{"compound": "Sr₃Al₂As₄", "space_group": "C2/m", "method": "PET-OMAD-S (machine-learned potential)", "formation energy [eV atom⁻¹]": -0.92}
{"compound": "NaBiSe₂", "space_group": "R-3m", "method": "PET-OMat-S (machine-learned potential)", "formation energy [eV atom⁻¹]": -0.73}
{"compound": "LaCuGa₂Al", "space_group": "Imm2", "method": "SCAN", "remark": "doubtful: it includes the strain energy of another functional's geometry", "formation energy [eV atom⁻¹]": -0.65}
{"compound": "BeZn₂S₃", "space_group": "P3m1", "method": "SevenNet-l3i5 (machine-learned potential)", "formation energy [eV atom⁻¹]": -0.86}
{"compound": "NaYSeTe", "space_group": "I2₁2₁2₁", "method": "SevenNet-0 (machine-learned potential)", "formation energy [eV atom⁻¹]": -1.28}
{"compound": "vacancy-ordered double perovskite Rb₂TiBr₆", "observed": "formation enthalpy -1517 kJ/mol", "method": "MS1", "formation energy [eV atom⁻¹]": -1.66}
{"compound": "YPdZnSi2", "space_group": "I-4m2", "method": "PBEsol", "formation energy [eV atom⁻¹]": -0.81}
{"compound": "AuCuIn4", "space_group": "I422", "method": "LDA", "remark": "doubtful: it includes the strain energy of another functional's geometry", "formation energy [eV atom⁻¹]": -0.09}
{"compound": "ZrPtS₃Te", "space_group": "P3m1", "method": "HSE06+D3(BJ)", "formation energy [eV atom⁻¹]": -1.12}
{"compound": "Ba₂Cd₂Au₄ZnAg", "space_group": "C222", "method": "PET-MAD-S 1.6 (machine-learned potential)", "formation energy [eV atom⁻¹]": -0.53}
{"compound": "NaGaGeSeS3", "space_group": "P1", "method": "LDA", "remark": "doubtful: it includes the strain energy of another functional's geometry", "formation energy [eV atom⁻¹]": -0.70}
{"compound": "Ta₂MoSi", "space_group": "P4₂/mmc", "method": "LDA", "remark": "doubtful: it includes the strain energy of another functional's geometry", "formation energy [eV atom⁻¹]": -0.36}